compound, space group, method, result
GaCuNb2, No. 123, r²SCAN, interband ε2 (3 eV) 17; interband ε2 (5 eV) 8.6
PtSr2BaO6, No. 14, r²SCAN, net moment 0.20 μB per atom
CaYZnIn, P4mm, r²SCAN, magnetisation 0.024 T; spin polarisation at Fermi level 3 %
Y3La5As8, No. 166, r2SCAN+rVV10, elastic constant (C11) 137 GPa; elastic constant (C12) 38.5 GPa; elastic constant (C13) 52.0 GPa; elastic constant (C33) 125 GPa; elastic constant (C44) 62.3 GPa; elastic constant (C14) -18.4 GPa